According to PBEsol, a neutral Au-site vacancy in zirconium gold carbide Zr₂AuC (space group P2₁/m) (32-atom cell) has a DOS near EF (about ±0.4 eV) of 0.599 states/eV per atom.
At the r2SCAN level, Sc2Pt4AlSi3 (space group P-4m2) shows a DOS near EF (about ±0.4 eV) of 0.486 states/eV per atom.
According to HSE06, Ge-site Sn (4-fold site) in lanthanum gold gallium germanide La₂Au₄GaGe₃ (space group C222) (1 in 9) has a DOS near EF (about ±0.4 eV) of 0.292 states/eV per atom.
According to r2SCAN, a neutral Ti-site vacancy in Ti₂MoAl intermetallic (space group P4/mmm) (32-atom cell) has a DOS near EF (about ±0.4 eV) of 0.759 states/eV per atom.
At the GAM level, Ta substituting for Ag (site 2 of 2) in 4H-Ag (space group P63/mmc) (1 in 36) shows a DOS near EF (about ±0.4 eV) of 0.353 states/eV per atom.
According to r2SCAN-L, the palladium ruthenium fluoride PdRuF₆ (space group R-3) has a DOS near EF (about ±0.4 eV) of 0.439 states/eV per atom and a maximum local spin moment of 1.343 μ_B.
At the SCAN+rVV10 level, a neutral Sc vacancy in ScFe2Al4 (space group I4/mmm) (28-atom cell) shows a DOS near EF (about ±0.4 eV) of 0.495 states/eV per atom, a degree of spin polarisation around EF of -20.14 %, a net magnetic moment of the simulation cell (spin only) of 14.34 μ_B and a maximum local spin moment of 2.197 μ_B.
At the LAK level, neutral interstitial O in zirconium palladium antimonide ZrPd₉Sb₂ (space group P4/mmm) (24-atom cell) shows a DOS near EF (about ±0.4 eV) of 0.408 states/eV per atom.